| Formula | Space group | Case | Functional | net spin moment [μ_B/atom] |
|---|---|---|---|---|
| tetragonal LaMn2GeSi | I4mm | ferromagnetic | mBEEF | 1.24 |